{"compound": "H interstitial in an amorphous In-Ge mixed oxide (In:Ge = 5:1 by moles of metal)", "system": "charge -1, with H bonded to In at 1.71 Å, and 2.30 Å from the nearest O", "method": "r2SCAN", "remark": "a learned potential made the glass; this method's wavenumbers just missed their lab check", "highest H vibrational frequency in the harmonic approximation [cm-1]": 1832, "Bader charge of H [e]": -0.32}
{"compound": "NiSi2", "system": "close-packed A-step edge (square microfacet) on the (111) face, fluorite structure, unreconstructed, one layer high", "method": "r2SCAN+rVV10 on rescaled PBEsol geometries", "remark": "not checked against measurements; not resolved from the numerical error", "A in the step energy per length β(w) = β_0 + A/w² (w = terrace width) [meV Å]": -798}
{"compound": "bixbyite In2O3", "system": "Se_O defect, net spin 0 μB at charge +6 and 1 μB at charge +5", "method": "r2SCAN", "remark": "it has rearranged away from the named sites; one charge is never the lowest (negative U); an unsure charge correction; from an extrapolated curve; such values missed their lab check", "relaxation energy in charge state +6, from the equilibrium geometry of charge state +5 [eV]": 1.93, "relaxation energy in charge state +5, from the equilibrium geometry of charge state +6 [eV]": 1.80}
{"compound": "Si22C22O33H66 supercell representing low-k OSG (SiCOH) with one terminal methyl per Si", "system": "reaction Si-CH3 + HBr → Si-Br + CH4 of one molecule with one Si-CH3 bond, at one 1.84 Å bond picked for a low transition state, with the attacked Si bonded to 3 O and 1 C, and the leaving C to 3 H and 1 Si at angles of 111°, 111° and 112° to the bond", "method": "transition-state theory on r2SCAN+rVV10", "remark": "not checked against measurements; the glass is a bond-switching model; no tunnelling or back reaction", "log10 of the pre-exponential factor in s⁻¹ at 25 °C, including the zero-point contribution": 11.7, "log10 of the first-order rate constant in s⁻¹ at 400 °C for a molecule adjacent to the bond": 1.1, "log₁₀ k_eff (effective rate per bond in s⁻¹, equilibrium with 1 bar gas, 400 °C)": -2.8, "log10 of the pre-exponential factor in s⁻¹ at 400 °C, including the zero-point contribution": 12.2, "log10 of the first-order rate constant in s⁻¹ at 900 °C for a molecule adjacent to the bond": 6.0, "log₁₀ k_eff (effective rate per bond in s⁻¹, equilibrium with 1 bar gas, 900 °C)": 0.9}
{"compound": "the reaction Mo(CH2CHCH2)Cp(CO)2* → MoCp(CO)2* + CH2CHCH2* on Mo(110) precovered with 4.6 NH per nm²", "system": "1.75 nm² cell", "method": "optB88-vdW//rev-vdW-DF2", "remark": "the same calculation in rev-vdW-DF2 missed its lab check on clean surfaces' barriers; the barrier may be too high, as the path starts above the reactants' lowest state; the saddle has no imaginary mode on a rigid slab", "energy barrier for the surface reaction from the adsorbed initial state [eV]": 0.42, "transition-state energy referenced to the vapor-phase reactant [eV]": -4.04}
{"compound": "amorphous form of Ga2O3", "system": "O atom (of a hydroxyl; neighbours Ga at 1.96 Å (which has 5 O), Ga at 2.05 Å (6 O), Ga at 2.14 Å (5 O); H at 0.992 Å; 0.99 Å from the defect) at interstitial H (charge +1; as a hydroxyl; nearest metals Ga at 2.4 Å, Ga at 2.4 Å, Ga at 2.5 Å, Ga at 2.5 Å and Ga at 2.6 Å)", "method": "HSE06 ΔSCF on r2SCAN geometries", "remark": "a learned potential made the glass; without the cell's charged background, about 0.2 eV higher per unit of positive charge", "ΔE_B(O 1s) with respect to the pristine-film O average [eV]": 1.10}
{"compound": "a single Cr adatom on Au(100)", "method": "transition-state theory on RPBE with r2SCAN+rVV10's prefactor", "remark": "the same calculation in r2SCAN+rVV10 missed its lab check on barriers; the prefactor is assumed, and may be tenfold off", "Γ_ex per path for adatom exchange with a surface atom at 25 °C [s⁻¹]": 1.1e+10, "Γ_ex per path for adatom exchange with a surface atom at 100 °C [s⁻¹]": 3.7e+10, "Γ_ex per path for adatom exchange with a surface atom at 250 °C [s⁻¹]": 1.4e+11}
{"compound": "cubic RuSi", "space_group": "Pm-3m", "system": "silver diffusion via vacancies, on Ru's site, paired with a vacancy of Ru", "method": "RPBE on r2SCAN geometries", "remark": "not checked against measurements; an upper bound; activation energies built on it missed their lab check", "migration energy for three-dimensional diffusion [eV]": 3.38, "peak energy of the highest impurity–vacancy exchange step, measured from the most strongly bound impurity–vacancy pair [eV]": 1.55}
{"compound": "initially bare GaAs(110), after adsorbing 26.6 O per nm²", "system": "removal of one surface atom as Ga(g), 1.35 nm² cell", "method": "r2SCAN+rVV10", "remark": "not checked against measurements; a rebuilt layer, which a real surface needn't reach; an upper bound", "energy cost of removal at the easiest site found, with any ligands abstracted from the surface [eV]": 6.98}
{"compound": "bixbyite Y2O3(111) fluorinated to 9.3 F nm⁻²", "system": "etch step *YF3 + *O + HF(g) + H2O(g) → *YF3-F + *O-H + H2O(g) (HF splitting its H-F bond over YF3 and O, with H2O as the proton's relay), 1.94 nm² cell", "method": "rev-vdW-DF2//r2SCAN+rVV10", "remark": "not checked against measurements; an adsorbed atom ends beneath the surface; the surface has many forms, and lower ones may exist", "energy of reaction for the most favourable site examined, with reactants and products at infinite separation [eV]": -0.56}
{"compound": "[WO2(C3H2O4)2]2− in water", "system": "octahedral, singlet, ligand bound by 4 carboxyl O; ligand, in any protonation state: malonate", "method": "B3LYP-D4/C-PCM with 12 explicit outer waters", "average W–O(carboxyl) bond length [angstrom]": 2.063, "average tungsten–oxo bond length [angstrom]": 1.750, "hydrogen-bond number N_HB (donor: solute, acceptor: outer waters)": 0.00, "total number of HBs accepted from the outer solvating waters": 10}
{"compound": "Zn4SeS3", "space_group": "P-43m", "system": "Ag on Zn's site, an ordered alloy", "method": "r2SCAN", "Bader charge of the Ag atom in charge state -1 [e]": 0.36}
{"compound": "an O dangling bond (backed by two Hf) near the interface of amorphous HfO2 on monolayer MoS2", "system": "1.5 Å into the amorphous HfO2 from interface 2", "method": "r2SCAN+rVV10", "remark": "one site in one model; shallow levels aren't counted", "ground-state charge for an electron chemical potential at the VBM of monolayer MoS2 [e]": 0.00, "ground-state defect charge q with ε_F at the monolayer MoS2 conduction-band minimum [e]": -1}
{"compound": "cubic W", "space_group": "Im-3m", "system": "free-standing (110) nanofilm (thickness 1.12 nm), 5 atomic layers, with 7 Cl atoms/nm² adsorbed in an ordered layer on the top face", "method": "PBEsol on rescaled r2SCAN geometries", "remark": "this method missed its lab check on elements' work functions", "mean work function φ (upper and lower surfaces) [eV]": 4.62}
{"compound": "Ge", "space_group": "Fd-3m", "system": "ordered substitutional alloy with In occupying 1/16 of the Ge sites, neutral Ge15In cell of symmetry F-43m", "method": "RPBE", "lattice constant a_avg expressed for the parent unit cell [angstrom]": 5.880}
{"compound": "gas-phase dissociative electron attachment e⁻ + GaMe2(hmds) → GaMe2 + hmds⁻", "system": "hmds: bis(trimethylsilyl)amido", "method": "ωB97M-V//ωB97X-D3(BJ)", "remark": "not checked against measurements", "thermochemical onset at 0 K [eV]": 1.54}
{"compound": "tetragonal MoSi2", "space_group": "I4/mmm", "system": "iridium diffusion via vacancies, on Mo's site, paired with a vacancy of Mo", "method": "r2SCAN", "remark": "this method missed its lab check; may not be converged with the cell's size; an upper bound", "diffusion activation energy at constant vacancy concentration [eV]": 5.91}
{"compound": "low-cristobalite SiO2(101) (single-silanol coverage: 4.9 nm⁻²)", "system": "band of the Mg-O stretch of OH2 bonded to Mg (one mode per cell) at the reacting site before the step Mg-O-H* + Hf(NMe2)4 → Mg-O-Hf(NMe2)3* + HNMe2 (earlier: MgCp2 binds at O-H and loses Cp as CpH, then H2O replaces the grafted group's Cp with OH, releasing CpH), 1.6 nm² cell", "method": "PBEsol", "remark": "such values missed their lab check in r2SCAN+rVV10; other bonds also changed, which the equation doesn't show; less sure, as it couples to atoms that were held", "harmonic normal-mode frequency [cm-1]": 439}
{"compound": "chlorinated α-Al2O3(0001) with 5.1 on-top Cl and 5.1 bridging OH per nm²", "system": "reaction O-H* + Zr(NMe2)4 → O-Zr(NMe2)3* + HNMe2 (first ligand exchange), 1.37 nm² cell", "method": "ωB97M-V//r2SCAN+rVV10", "remark": "r2SCAN+rVV10 missed its lab check on barriers; a higher saddle may lie on the way; a lower path may exist", "activation energy from an intermediate [eV]": 3.48, "E_TS relative to separated reactants [eV]": 0.73, "E_b,rev from an intermediate state [eV]": 2.79}
{"compound": "interstitial H in amorphous In-Si oxide (In:Si = 5:1)", "system": "155-atom sample no. 5", "method": "r2SCAN", "remark": "a learned potential made the glass; not checked against measurements", "mean O-site energy relative to the most stable form identified, over all O sites, +1 charge state [eV]": 0.91, "SD of the energy over all O sites, q = +1 [eV]": 0.42}
{"compound": "first reaction intermediate formed when H3PO4 breaks the Si-O bond of SiF3-OSiH3 (a model cluster for SiO2) in water", "system": "6 further explicit waters, etchant at 1 mol/L, associative path; at this point: adduct", "method": "ωB97M-V/SMD//B3LYP-D4", "bond order (Wiberg) of the Si–O linkage to the departing fragment": 0.68, "intrinsic atomic orbital partial charge on the central silicon atom [e]": 2.01, "intrinsic atomic orbital (IAO) charge of the departing oxygen [e]": -1.01}
{"compound": "cubic C", "space_group": "Fd-3m", "system": "O_C–Mg_C center, charge 0, spin 1, about Cs symmetry, nucleus: C with 4 C at 1.53 to 1.55 Å, 2.32 Å from the atom with the most spin, mean of 2 alike", "method": "r2SCAN on HSE06 geometries", "remark": "the ground state is unsure; in a test radical the isotropic part was over 25% off the all-electron value", "A_iso(¹³C) [MHz]": 23.4, "dipolar ¹³C hyperfine coupling constant T (A∥ = a_iso + 2T) [MHz]": 2.71}
{"compound": "aqueous equilibrium [Ag(C2H4NO2)(H2O)3] + C2H4NO2⁻ ⇌ [Ag(C2H4NO2)2]⁻ + 3 H2O", "system": "ligand, in any protonation state: glycinate", "method": "LC-ωPBE-D3(BJ)/SMD//B3LYP-D4 with no outer waters", "remark": "the same calculation in ωB97M-V/SMD missed its lab check; the method's mean absolute error on like measurements is 10.4 log units", "log₁₀ K_bind (25 °C)": 10.6}
{"compound": "Ruddlesden-Popper Sr5Ti4O13 with 1 Al for Ti and 1 Nb for Ti in 2 formula units", "system": "lowest arrangement found, stress-free, space group C2, the ideal Ruddlesden-Popper cell's axes a ≤ b", "method": "PBEsol", "remark": "not checked against measurements", "cell parameter a [angstrom]": 3.882, "b-axis length [angstrom]": 3.883, "lattice parameter c [angstrom]": 35.873, "cell volume per formula unit [Å3]": 270.37, "mean bridging-anion bond angle between neighbouring octahedra [degrees]": 176.2}